{"formula": "Lu4Ru7Ge6", "sg": "Im-3m, No. 229", "case": "crystal structure from r2SCAN", "xc": "PBEsol + Boltzmann transport with a constant relaxation time", "remark": "the same calculation in r2SCAN missed its lab check on Hall coefficients for a constant mean free path; the mean Hall coefficient's sign depends on the scattering that is assumed", "ordinary Hall coefficient for ω_cτ ≪ 1 at 295 K (R_H < 0 for electrons) [×10⁻¹⁰ m³/C]": -5.11}
{"formula": "Ca2Pd3Ge", "sg": "R-3m", "case": "r2SCAN structure", "xc": "HSE06 + Boltzmann transport with a constant mean free path", "remark": "the same calculation in r2SCAN missed its lab check; a component's sign depends on the scattering that is assumed", "ordinary R_H (B ∥ a, B → 0, 295 K) [×10⁻¹⁰ m³/C]": -1.61, "ordinary Hall coefficient R_0 in the low-field limit (T = 295 K, H ∥ c, negative for electrons) [×10⁻¹⁰ m³/C]": 1.72, "ordinary ⟨R_H⟩ (295 K, B → 0, orientation average) [×10⁻¹⁰ m³/C]": -0.500}
{"formula": "LuOs3B2", "sg": "P6/mmm", "case": "r2SCAN structure", "xc": "LAK + Boltzmann transport with a constant relaxation time", "remark": "the same calculation in r2SCAN missed its lab check on Hall coefficients for a constant mean free path; the mean Hall coefficient's sign depends on the scattering that is assumed", "ordinary R_H (B ∥ a, B → 0, 295 K) [×10⁻¹⁰ m³/C]": 1.79, "ordinary Hall coefficient R_0 in the low-field limit (T = 295 K, H ∥ c, negative for electrons) [×10⁻¹⁰ m³/C]": 2.59, "ordinary ⟨R_H⟩ (295 K, B → 0, orientation average) [×10⁻¹⁰ m³/C]": 2.06}
{"formula": "TlCu2S2", "sg": "I4/mmm", "case": "r2SCAN structure", "xc": "HSE06 + Boltzmann transport with a constant mean free path", "remark": "the same calculation in r2SCAN missed its lab check; so anisotropic that a polycrystal's value can lie far from the mean", "ordinary R_H (B ∥ a, B → 0, 295 K) [×10⁻¹⁰ m³/C]": 4.06, "ordinary Hall coefficient R_0 in the low-field limit (T = 295 K, H ∥ c, negative for electrons) [×10⁻¹⁰ m³/C]": 4.47, "ordinary ⟨R_H⟩ (295 K, B → 0, orientation average) [×10⁻¹⁰ m³/C]": 4.20}
{"formula": "rutile-type TaO2", "case": "crystal structure from r2SCAN", "xc": "HSE06 + Boltzmann transport with a constant relaxation time", "remark": "the same calculation in r2SCAN missed its lab check on Hall coefficients for a constant mean free path; the lattice has imaginary phonons at 295 K in one or more functionals; so anisotropic that a polycrystal's value can lie far from the mean", "ordinary R_H (B ∥ a, B → 0, 295 K) [×10⁻¹⁰ m³/C]": -1.75, "ordinary Hall coefficient R_0 in the low-field limit (T = 295 K, H ∥ c, negative for electrons) [×10⁻¹⁰ m³/C]": -9.89, "ordinary ⟨R_H⟩ (295 K, B → 0, orientation average) [×10⁻¹⁰ m³/C]": -4.47}
{"formula": "ReCoB", "sg": "Pnma, No. 62", "case": "r2SCAN cell and atomic positions, with c > a > b", "xc": "LAK + Boltzmann transport with a constant relaxation time", "remark": "the same calculation in r2SCAN missed its lab check on Hall coefficients for a constant mean free path; a component's sign depends on the scattering that is assumed; so anisotropic that a polycrystal's value can lie far from the mean", "ordinary R_H (B ∥ a, B → 0, 295 K) [×10⁻¹⁰ m³/C]": 0.388, "low-field ordinary Hall constant at 295 K for a field applied along the b direction (positive if hole-like) [×10⁻¹⁰ m³/C]": -2.49, "ordinary Hall coefficient R_0 in the low-field limit (T = 295 K, H ∥ c, negative for electrons) [×10⁻¹⁰ m³/C]": 2.82, "ordinary ⟨R_H⟩ (295 K, B → 0, orientation average) [×10⁻¹⁰ m³/C]": 0.239}
{"formula": "monoclinic RhBi2", "case": "r2SCAN cell and atomic positions, with c > a > b", "xc": "PBEsol + Boltzmann transport with a constant relaxation time", "remark": "the same calculation in r2SCAN missed its lab check on Hall coefficients for a constant mean free path; so anisotropic that a polycrystal's value can lie far from the mean", "ordinary ⟨R_H⟩ (295 K, B → 0, orientation average) [×10⁻¹⁰ m³/C]": 0.347}
{"formula": "ScNi2Si2", "sg": "I4/mmm", "case": "r2SCAN structure", "xc": "r2SCAN + Boltzmann transport with a constant relaxation time", "remark": "this method missed its lab check on Hall coefficients for a constant mean free path", "ordinary R_H (B ∥ a, B → 0, 295 K) [×10⁻¹⁰ m³/C]": 1.29, "ordinary Hall coefficient R_0 in the low-field limit (T = 295 K, H ∥ c, negative for electrons) [×10⁻¹⁰ m³/C]": -1.06, "ordinary ⟨R_H⟩ (295 K, B → 0, orientation average) [×10⁻¹⁰ m³/C]": 0.506}
{"formula": "shandite Rh3Tl2S2", "case": "crystal structure from r2SCAN", "xc": "r2SCAN + Boltzmann transport with a constant relaxation time", "remark": "this method missed its lab check on Hall coefficients for a constant mean free path", "ordinary R_H (B ∥ a, B → 0, 295 K) [×10⁻¹⁰ m³/C]": 4.95, "ordinary Hall coefficient R_0 in the low-field limit (T = 295 K, H ∥ c, negative for electrons) [×10⁻¹⁰ m³/C]": 10.3, "ordinary ⟨R_H⟩ (295 K, B → 0, orientation average) [×10⁻¹⁰ m³/C]": 6.73}
{"formula": "YCo2B2", "sg": "I4/mmm, No. 139", "case": "crystal structure from r2SCAN", "xc": "PBEsol + Boltzmann transport with a constant mean free path", "remark": "the same calculation in r2SCAN missed its lab check", "ordinary R_H (B ∥ a, B → 0, 295 K) [×10⁻¹⁰ m³/C]": 1.58, "ordinary Hall coefficient R_0 in the low-field limit (T = 295 K, H ∥ c, negative for electrons) [×10⁻¹⁰ m³/C]": 3.21, "ordinary ⟨R_H⟩ (295 K, B → 0, orientation average) [×10⁻¹⁰ m³/C]": 2.12}
{"formula": "LuNi4As2", "sg": "P42/mnm, No. 136", "case": "crystal structure from r2SCAN", "xc": "LAK + Boltzmann transport with a constant relaxation time", "remark": "the same calculation in r2SCAN missed its lab check on Hall coefficients for a constant mean free path; the mean Hall coefficient's sign depends on the scattering that is assumed; so anisotropic that a polycrystal's value can lie far from the mean", "ordinary R_H (B ∥ a, B → 0, 295 K) [×10⁻¹⁰ m³/C]": 0.889, "ordinary Hall coefficient R_0 in the low-field limit (T = 295 K, H ∥ c, negative for electrons) [×10⁻¹⁰ m³/C]": 7.06, "ordinary ⟨R_H⟩ (295 K, B → 0, orientation average) [×10⁻¹⁰ m³/C]": 2.95}
{"formula": "Hf5Pd9P7", "sg": "Amm2, No. 38", "case": "structure optimized with r2SCAN, axes chosen so that b > c > a", "xc": "HSE06 + Boltzmann transport with a constant relaxation time", "remark": "the same calculation in r2SCAN missed its lab check on Hall coefficients for a constant mean free path; so anisotropic that a polycrystal's value can lie far from the mean", "ordinary R_H (B ∥ a, B → 0, 295 K) [×10⁻¹⁰ m³/C]": -18.9, "low-field ordinary Hall constant at 295 K for a field applied along the b direction (positive if hole-like) [×10⁻¹⁰ m³/C]": 1.33, "ordinary Hall coefficient R_0 in the low-field limit (T = 295 K, H ∥ c, negative for electrons) [×10⁻¹⁰ m³/C]": 14.2, "ordinary ⟨R_H⟩ (295 K, B → 0, orientation average) [×10⁻¹⁰ m³/C]": -1.14}